When neutral interstitial boron in rhombohedral Cr2S3 (space group #148) (30-atom supercell) is calculated with PBE, the maximum spin magnetic moment on a single atom is 2.939 μB.